Simulation summary

Crystal  Case  Method  Remark  Lowest-formation-energy charge state across the whole amorphous In2O3 band gap [e]
O-vacancy defect near the interface of an amorphous HfO2 film on amorphous In2O3  3.0 Å into the amorphous HfO2 from interface 2, at a site bonded to 3 Hf  hybrid DFT (HSE06)  one site in one model; shallow levels aren't counted; a lower structure may be missing  2